Computed values

compound & case & method & remark & result \\
\hline
ilmenite-type CdZrO3 & stress-free, space group R-3 & r²SCAN+rVV10 & not checked against measurements; the ilmenite-type cell's phonons weren't tested & ⟨Cd–X⟩ bond length 2.312 Å; effective co-ordination number of cadmium 5.7; ⟨Zr–X⟩ bond length 2.099 Å; effective co-ordination number of zirconium 5.8 \\
180° DW on (31-40) in wurtzite-type CdSe & kinked IDB*, kink spacing 3½ cells, migrating by kink motion & r²SCAN+rVV10 & - & d_mean(Cd) inside a domain 2.643 Å; average cadmium bond length at the domain wall 2.645 Å; d_mean(Cd) at the domain-wall-motion transition state 2.641 Å \\